## β-Si3N4(0001) surface with 6.0 NH2/nm² and 6.0 NH/nm², reaction N-SiH3* + N2H4 → N-SiH2(NHNH2)* + H2 (co-reactant's ligand exchange; following N-H* + SiH3(NiPr2) → N-SiH3* + HNiPr2; the grafted Si is bonded to one NH of the surface), 1.50 nm² cell
r2SCAN+rVV10 results
remark: the saddle covers only a later part of the step; charges from the smooth valence density
q_Bader(reacting Si) at the TS: 2.85 e